Relaxed structures from a DFT study of these cases:
- bulk polar (Pca21) Hf0.5Zr0.5O2; ordered alloy, stress-free
- bulk fcc Pt; stress-free
- a shorted capacitor of polar (Pca21) Hf0.5Zr0.5O2 (111) between Pt(111) electrodes; 6 cation planes thick, ordered alloy, fcc Pt strained to fit the film, abrupt single-domain model

They can include metastable forms, forms that only their symmetry keeps from distorting, and reference structures, such as a clean host or a free molecule. Many lattices were held, and may come from another functional. Learned potentials proposed many of the starting structures, and made any amorphous part.

A periodic stack of film and electrode (12 Hf, 46 O, 35 Pt and 12 Zr atoms), relaxed in r2SCAN+rVV10 with its third lattice vector free:
105
Lattice="-3.4862 6.227 0 -7.2698 0 0 1.2003 -0.795 29.8268" pbc="T T T"
Zr -5.398 2.965 0.005
Hf -1.906 3.028 0.162
O -3.645 1.789 0.54
O -9.256 5.106 0.933
O -7.224 2.818 0.996
O -0.83 0.176 1.704
O -4.835 3.483 1.997
O -7.059 6.009 2.125
O -2.098 2.993 2.305
O -5.7 0.944 2.805
Hf -3.756 1.803 2.776
Zr -7.495 1.887 2.875
Zr -8.896 5.045 2.999
Hf -5.385 5.133 3.074
O -7.16 3.897 3.534
O -1.954 0.986 3.818
O -3.452 4.88 3.9
O -4.302 2.291 4.677
O -8.315 5.612 4.995
O -7.049 1.905 5.096
O -5.576 5.111 5.217
O -1.915 3.073 5.721
Hf -7.235 3.926 5.74
Zr -3.723 4 5.837
Zr -1.627 0.948 5.919
Hf -5.382 1.031 6.032
O -3.396 6.012 6.472
O -5.439 3.125 6.781
O -3.433 0.782 6.861
O -7.791 4.412 7.64
O -1.047 1.508 7.928
O -3.261 4.025 8.045
O -5.574 1.002 8.167
Hf 0.029 -0.173 8.687
O -5.398 5.189 8.689
Zr -3.715 -0.103 8.794
Zr -5.107 3.067 8.879
Hf -1.598 3.144 8.981
O -3.399 1.91 9.434
O -8.925 5.248 9.744
O -6.918 2.892 9.805
O -0.525 0.327 10.577
O -4.543 3.606 10.889
O -3.252 -0.054 10.987
O -1.786 3.098 11.106
O -5.399 1.096 11.681
Zr -7.203 2.034 11.732
Hf -3.458 1.952 11.658
Zr -8.588 5.18 11.819
Hf -5.077 5.26 11.935
O -6.868 4.048 12.344
O -1.649 1.121 12.715
O -3.124 4.986 12.669
O -4.021 2.455 13.611
O -7.854 5.857 13.793
O -6.704 2.164 13.959
O -5.25 5.156 14.072
O -1.588 3.326 14.332
Hf -6.993 4.147 14.613
Zr -3.396 4.171 14.709
Zr -1.222 1.145 14.761
Hf -5.118 1.154 14.813
O -6.817 -0.024 14.931
Pt -3.171 1.578 16.89
Pt -5.216 3.358 16.898
Pt -7.264 5.147 17.098
Pt -7.822 2.475 17.166
Pt -1.193 -0.195 17.311
Pt -2.607 4.226 17.342
Pt -5.788 0.686 17.404
Pt -4.271 0.361 19.634
Pt -6.342 2.154 19.64
Pt -3.73 3.03 19.579
Pt -8.352 3.929 19.644
Pt -5.751 4.795 19.604
Pt 0.34 -0.524 19.691
Pt -1.695 1.269 19.651
Pt -3.085 -0.299 21.993
Pt -5.113 1.495 22.007
Pt -2.483 2.362 22.033
Pt -7.144 3.263 22.005
Pt -4.518 4.146 21.991
Pt -9.187 5.049 22.027
Pt -0.476 0.601 22.087
Pt 0.665 -0.16 24.388
Pt -3.983 0.715 24.364
Pt -6.014 2.507 24.378
Pt -3.393 3.389 24.374
Pt -8.036 4.266 24.362
Pt -5.434 5.169 24.364
Pt -1.379 1.603 24.514
Pt -6.899 3.495 26.715
Pt -8.923 5.328 26.727
Pt -2.837 -0.062 26.847
Pt -0.233 0.803 26.842
Pt -4.837 1.739 26.792
Pt -4.294 4.392 26.768
Pt -2.254 2.621 26.855
O -6.919 3.504 28.731
O -0.114 0.601 28.922
O -2.364 3.156 29.044
O -4.658 0.176 29.354
O -4.532 4.291 29.613
Hf -2.573 5.182 29.636
Zr -6.397 5.206 29.799

A periodic stack of film and electrode (12 Hf, 46 O, 35 Pt and 12 Zr atoms), relaxed in r2SCAN+rVV10 with its third lattice vector free:
105
Lattice="-3.4862 6.227 0 -7.2698 0 0 1.5485 -2.3875 29.5935" pbc="T T T"
Zr -5.231 3.218 0.007
Hf -9.003 3.272 0.139
O -3.336 2.011 0.539
O -8.957 5.263 0.773
O -7.115 3.123 0.891
O -0.629 0.459 1.665
O -4.669 3.701 2.001
O -3.4 0.055 2.151
O -1.922 3.261 2.302
O -5.53 1.184 2.785
Hf -3.567 2.053 2.792
Zr -7.313 2.146 2.871
Zr -8.703 5.304 2.975
Hf -5.202 5.388 3.048
O -6.972 4.145 3.491
O -1.747 1.238 3.795
O -3.269 5.134 3.858
O -4.115 2.526 4.668
O -4.652 -0.376 4.954
O -6.861 2.154 5.06
O -5.395 5.355 5.18
O -9.003 3.319 5.679
Hf -7.054 4.171 5.721
Zr -3.542 4.249 5.82
Zr -1.448 1.196 5.914
Hf -5.204 1.271 6.024
O -6.992 0.032 6.441
O -3.257 1.018 6.829
O -5.264 3.365 6.751
O -7.621 4.659 7.606
O -8.117 1.77 7.891
O -3.077 4.262 7.996
O -5.393 1.244 8.149
O -5.219 5.447 8.598
Hf -7.064 0.061 8.668
Zr -3.547 0.127 8.783
Zr -4.932 3.323 8.862
Hf -8.688 3.396 8.966
O -3.201 2.145 9.392
O -5.281 -0.748 9.715
O -6.739 3.161 9.786
O -0.378 0.57 10.548
O -4.298 3.93 10.79
O -3.073 0.126 10.944
O -8.866 3.366 11.105
O -5.22 1.329 11.557
Hf -3.277 2.18 11.585
Zr -7.048 2.234 11.714
Zr -4.916 -0.808 11.82
Hf -1.395 -0.729 11.95
O -6.633 4.251 12.369
O -1.537 1.372 12.678
O 0.554 -0.869 12.754
O -3.968 2.847 13.355
O -4.178 -0.146 13.729
O -6.625 2.233 13.865
O -1.561 -0.71 14.121
O -8.658 3.576 14.383
Hf -6.765 4.313 14.551
Hf -4.913 1.415 14.733
Zr -3.256 4.3 14.734
Zr -1.085 1.312 14.767
O -6.53 0.157 15.27
O -2.992 1.755 15.423
O -5.09 3.412 15.512
Pt -3.813 -1.213 17.208
Pt -5.848 0.529 17.368
Pt -7.882 2.377 17.375
Pt -1.218 -0.291 17.487
Pt -3.212 1.466 17.463
Pt -2.648 4.162 17.514
Pt -5.298 3.272 17.57
Pt -4.372 0.396 19.697
Pt -1.726 1.303 19.821
Pt -6.379 2.175 19.83
Pt -8.399 3.964 19.831
Pt -2.331 -1.374 19.858
Pt 0.293 -0.492 19.89
Pt -3.77 3.071 19.88
Pt -2.809 0.222 22.1
Pt -5.406 -0.671 22.164
Pt -7.442 1.114 22.178
Pt -4.823 1.999 22.197
Pt -2.211 2.888 22.156
Pt -6.846 3.764 22.18
Pt -0.752 -1.539 22.261
Pt -3.803 -0.861 24.449
Pt -3.237 1.787 24.479
Pt -7.869 2.672 24.494
Pt 0.811 -1.765 24.561
Pt -1.191 0.014 24.571
Pt -5.877 0.88 24.559
Pt -5.296 3.544 24.561
Pt -4.845 -2.1 26.766
Pt -1.63 1.406 26.823
Pt -2.243 -1.232 26.938
Pt -4.3 0.569 26.852
Pt -3.704 3.245 26.862
Pt -6.319 2.312 27.174
Pt 0.405 -0.374 27.342
O -1.867 1.824 28.952
O -4.153 -1.13 29.44
Hf -1.978 3.807 29.395
Zr -2.326 -2.281 29.514
O -4.003 3.006 29.491
